Simulation summary

## SbScSe2 in P-1, no. 2
r²SCAN+rVV10 results
energy of formation: -1.25 eV per atom

## Mn9Nb5Sn5Ti in I-4, no. 82, double counting: fixed, bands: r2scan, kelvin: 600
r²SCAN+DMFT at 600 K with a fixed double counting results
magnetic ions' share of the states at the poorer edge of the gap by DMFT, taken as 0 if there is no gap or a wide band sets it: 0.00 %